Task: estimate the rVV10 result for PtVTe3S (P3m1) (remark: without LO-TO splitting).
Answer: highest zone-center phonon 216 cm⁻¹

Q: What does r2SCAN give for InAl4P4As (R3m) (-2% uniaxial strain along [1-100]) (remark: without LO-TO splitting)?
A: The highest zone-center phonon is 474 cm⁻¹.

Task: estimate the PBEsol result for HfV2Si6 (C222) (remark: without LO-TO splitting).
Answer: highest zone-center phonon 425 cm⁻¹

Task: estimate the BEEF-vdW result for LaPdZnGe2 (I-4m2) (remark: without LO-TO splitting).
Answer: highest zone-center phonon 225 cm⁻¹